TaMoN in P4/nmm by r²SCAN => magnetic moment per atom 0.00 μB per atom
Be2RuCo in Fm-3m, cubic by r²SCAN => magnetic moment per atom 0.00 μB per atom
Cu2GeS3 in Cmc21 by HSE => magnetic moment per atom 0.00 μB per atom
AuKPo in P63/mmc, hexagonal by r²SCAN+rVV10 => magnetic moment per atom 0.00 μB per atom
IrSi3P3 in P1 by r²SCAN+rVV10 => magnetic moment per atom 0.00 μB per atom
LiV3Au2H4 in P4/mmm by GGA-PBEsol => magnetic moment per atom 0.00 μB per atom
Na5H3O in Cm, monoclinic by rev-vdW-DF2 => magnetic moment per atom 0.00 μB per atom
Hg2TaOF4 in P-1 by r²SCAN+rVV10 => magnetic moment per atom 0.00 μB per atom
W4Al in I4/m by GGA-PBE => magnetic moment per atom 0.00 μB per atom
spinel Rh2CdO4 by r²SCAN => magnetic moment per atom 0.00 μB per atom
MnBr3 in R3, rhombohedral by r²SCAN+rVV10 => magnetic moment per atom 1.00 μB per atom
IrMg2H3 in Cmmm, orthorhombic by r²SCAN => magnetic moment per atom 0.00 μB per atom
Ga4Na in I4/mmm, tetragonal by r²SCAN => magnetic moment per atom 0.00 μB per atom
ErRu3C in Pm-3m by r²SCAN (remark: 4f moments left out) => magnetic moment per atom 0.00 μB per atom
NaVWO6 in R3 by r²SCAN+rVV10 => magnetic moment per atom 0.00 μB per atom
ScNiC2 in Amm2 by r²SCAN => magnetic moment per atom 0.00 μB per atom
MgAu2Ga in P63/mmc by r²SCAN => magnetic moment per atom 0.00 μB per atom
InLiHPO3 in C2, monoclinic by r²SCAN+rVV10 => magnetic moment per atom 0.00 μB per atom
Ti5HfBa6O18 in Amm2, orthorhombic by r²SCAN+rVV10 => magnetic moment per atom 0.00 μB per atom
Ga2ZnGeN4 in I-42m, tetragonal by r²SCAN => magnetic moment per atom 0.00 μB per atom
CsRbO2 in P63/mmc by r²SCAN => magnetic moment per atom 0.00 μB per atom
Pd2CuH2 in I4/mmm by r²SCAN => magnetic moment per atom 0.00 μB per atom
CdTh(PO4)2 in Pc by r²SCAN => magnetic moment per atom 0.00 μB per atom
ThCr2Si2-type Co2SrSi2 by GGA-PBEsol => magnetic moment per atom 0.00 μB per atom